Computed values

In the lab, bulk MoAl2 (phase not stated) shows a band gap of 0 eV (metallic, no gap). DFT (PBEsol) predicts that a (001)-oriented surface of MoAl2 (space group Cmcm) (11.0 Å film) has a calculated band gap of 0.00 eV.

DFT (r2SCAN) predicts that TaRu6Al5 (space group Cmmm) has an average DOS within approximately ±0.4 eV of the Fermi level of 0.597 states/eV per atom.

r2SCAN+rVV10 gives CoS2O6F2 (space group P-3) (remark: doubtful) a direction-averaged hole mass m_h (harmonic mean) of 7.175 m_0.

DFT (r2SCAN) gives Al substituting for Sn in AuInSn (space group P42/mmc) (1 in 8) a cell length a of 4.668 angstrom, a lattice parameter c of 6.603 angstrom, a mean dopant–neighbour distance over the 4 closest atoms of 2.696 angstrom and an atomic volume change ΔΩ/Ω_0 of -1.813 %.